monoclinic hafnia, Ba_Hf–Ti_Hf, charge -1, spin 1/2, about C1 symmetry, nucleus: O with 3 Hf at 2.05 to 2.11 Å, 2.59 Å from the atom with the most spin; DD-PBE0 on HSE06 geometries (remark: this charge is never the stable one); ¹⁷O hyperfine coupling (A_xx + A_yy + A_zz)/3 -8.34 MHz; electron–nuclear dipolar coupling constant T for ¹⁷O (A∥ = A_iso + 2T) -5.03 MHz; ¹⁷O nuclear quadrupole coupling e²Qq/h -0.68 MHz; net unpaired spin inside the atomic Voronoi polyhedron 0.028 electrons
OH-terminated amorphous InGaZnO4 (6.9 OH/nm²), reaction O-H* + O-AlEt2* → (O)2AlEt* + C2H6 (later ligand exchange; following O-H* + AlEt3 → O-AlEt2* + C2H6; the grafted Al is bonded to one O and one OH of the surface), 1.16 nm² cell; HSE06-D3(BJ)//r²SCAN+rVV10 (remark: r2SCAN+rVV10 missed its lab check on barriers; one patch of a glass that a learned potential made; other bonds change too; the path ends above the lowest product, and the step's own rise may be far lower; the products lie above the transition state; the saddle covers only part of the step); overall reaction barrier, maximum energy rise from any state to a subsequent state, including product desorption 1.23 eV
zinc-blende GaP (space group F-43m), Cd on Ga's site next to a vacancy of P, charge +1, spin 1/2, about Cs symmetry, nucleus: Cd with 3 P at 2.49 Å, part of the defect, 3.96 Å from the atom with the most spin; DD-PBE0 on HSE06 geometries (remark: this charge is never the stable one; the isotropic part lacks core polarization); A_iso(¹¹¹Cd) -76.3 MHz; b(¹¹¹Cd) [A∥ = a + 2b] -27.2 MHz
wurtzite AlN (space group P63mc), Cr on Al's site, charge +2, spin 1/2, about Cs symmetry, nucleus: Al with 4 N at 1.87 to 1.97 Å, 3.12 Å from the atom with the most spin, mean of 2 alike; r²SCAN on HSE06 geometries (remark: the isotropic part lacks core polarization); isotropic component of the aluminum-27 hyperfine interaction 12.0 MHz; ²⁷Al anisotropic hyperfine constant b (A∥ = a + 2b) 1.49 MHz
hydroxylated (101) face of α-cristobalite SiO2 with 4.9 OH nm⁻² present as single silanols, those unreacted O-H bonds that were held in place (1 per cell) around the step O-H* + RuCpEt(CO)2 → O-Ru(C5H5)(CO)2* + C2H6, 1.6 nm² cell; finite-field PBEsol (remark: not checked against measurements; each bond is taken as a local mode); summed IR stretch intensity (before the step, E ⊥ surface) 2 km/mol
amorphous gallium-zinc oxide (1:1 Ga:Zn), O atom (bonded to 2 Ga and 2 Zn at 1.89 to 2.13 Å), defect-free, quenched sample 6; HSE06 on r²SCAN geometries (remark: such values missed their lab check; a learned potential made the glass); electric quadrupole coupling constant C_Q of the O-17 nucleus 2.70 MHz
acid-mediated (H3O⁺) hydrolytic scission of the Si–O bond in aqueous SiF3-OHf(OH)3 (a molecular model of hafnium silicate), 3 further explicit waters, etchant at 1 mol/L, associative path; ωB97M-V/SMD//B3LYP-D4 (remark: this method missed its lab check; includes the metal's uptake of water; the metal may hold too few waters; forms with a further bridge, which can be much lower, were left out); G(product complex) − G(separated reactants) at 25 °C -41.1 kJ/mol
CH2OH adsorbed on Ru(10-15) precovered with 8.9 CO per nm², 1.35 nm² cell; rev-vdW-DF2 (remark: the search may have missed a lower arrangement of the layer); total net Bader charge summed over the adsorbate atoms -0.12 e; Δφ on adsorption -0.33 eV; highest harmonic vibrational frequency of the adsorbate 3463 cm⁻¹
amorphous In-Ga-Zn-O (In:Ga:Zn = 4:1:1), In atom (bonded to 6 O; 3.90 Å from the defect) at an O vacancy (charge 0; the missing O was bonded to 2 In and 1 Ga; nearest metals In at 1.3 Å, In at 1.9 Å, Ga at 2.6 Å, Zn at 3.1 Å and In at 3.9 Å); DFT-r2SCAN (remark: such values missed their lab check, which had only other elements; a learned potential made the glass); ¹¹⁵In quadrupolar coupling constant C_Q 200 MHz; η_Q 0.38
monoclinic zirconium dioxide (space group P2_1/c), Ge_Zr–Si_Zr, in its lowest form at each charge; DD-r²SCAN (remark: not checked against measurements); ΔV_rel (q = -2, E_F = E_V) 18.7 Å3; V_rel (q = -2, E_F = CBM) 18.1 Å3; ∂E^f/∂ε_biax, (001) plane, tensile ε > 0, q = -2, E_F = VBM -51 meV/%; strain coefficient of the formation energy for uniaxial stress along [100], tension positive, charge state q = -2, E_F = VBM -173 meV/%
α-gallium(III) nitride, Si_Ga–V_Ga, net spin 2 μB at charge 0 and 1 μB at charge -1; DFT-HSE06 (remark: the spin is unsure; the carrier changes its orbital on the way; such barriers missed their lab check, and real ones can be far lower); Marcus electron-capture barrier, q = 0 0.66 eV
Al3Ni2 (space group P-3m1), Sb_Al center, the lowest of the inequivalent sites; DFT-r2SCAN (remark: not checked against measurements); Sb impurity formation energy, referenced to bulk Sb and bulk Al 0.87 eV
SiH2N(CH3)2* → SiHN(CH3)2* + H* on the Mo/Si-terminated (110) surface of tetragonal MoSi2; rev-vdW-DF2 (remark: this method missed its lab check); activation barrier relative to the adsorbed reactant 0.35 eV
amorphous gallium-zinc oxide (1:5 Ga:Zn), Zn atom (bonded to 4 O; 2.20 Å from the defect) at an O vacancy (charge +2; the missing O was bonded to 2 Ga and 1 Zn; nearest metals Ga at 1.9 Å, Zn at 2.2 Å, Zn at 3.3 Å, Zn at 3.5 Å and Zn at 3.5 Å); DFT-r2SCAN (remark: such values missed their lab check; a learned potential made the glass; includes a lasting rearrangement of the glass); ⁶⁷Zn NQCC (C_Q) 15.3 MHz; η_Q 0.55
hydroxylated (1-102) surface of α-Al2O3, with terminal and bridging OH at 4.1 and 4.1 nm⁻² respectively, etch step *Al + *OH + HF(g) + NH3(g) → *Al-F + H2O(g) + NH3(g) (HF turning OH into H2O, with NH3 as the proton's relay), 1.22 nm² cell; RPBE//r²SCAN+rVV10 (remark: not checked against measurements; a barrierless path may exist; a higher saddle may lie on the way; the saddle covers only a later part of the step; the saddle covers only part of the step); backward barrier from the surface-bound products 0.48 eV
initially unpassivated palladium (111) surface with chlorine adsorbed to an areal density of 3.8 atoms/nm², 0.79 nm² cell; r²SCAN+rVV10 (remark: from a provisional projection; its electronic state is in doubt; r2SCAN+rVV10's magnetism here may be an artefact); pre-modification mean ICOHP of the Pd-Pd back bonds that survive, at surface Pd that becomes bonded to 1 added Cl -0.91 eV; ⟨ICOHP⟩ of intact Pd–Pd backbonds, after modification, surface Pd with 1 added Cl -0.85 eV